Computed values

| formula | theory | remark | result |
|---|---|---|---|
| one V atom on free-standing monolayer h-BN with a 21.8° tilt boundary of pentagons and heptagons, with N-N bonds | RPBE on r2SCAN+rVV10 geometries | not checked against measurements; a trap on the path costs more to leave; from below, a trap on the path costs more to leave | barrier to pass through the sheet from where it lands (from above) 0.85 eV; barrier to pass through the sheet from where it lands (from below) 0.88 eV |
| one Si atom on free-standing graphene with a trivacancy | rev-vdW-DF2 on r2SCAN+rVV10 geometries | r2SCAN+rVV10 missed the one such barrier measured; bonds of the sheet break open; the top is no saddle, but the path's highest minimum; only between two bound sites, not for getting free; leaving the opening costs more; partly strain, at r2SCAN+rVV10's lattice constant | barrier to pass through the sheet from where it lands 0.00 eV |
| Mg adatom on a free-standing 1H-WSe2 monolayer with two neighbouring V_Se2 column vacancies, top and bottom Se missing in each | rev-vdW-DF2 on r2SCAN+rVV10 geometries | not checked against measurements; a trap on the path costs more to leave; leaving the opening costs more | barrier to pass through the sheet from where it lands 1.60 eV |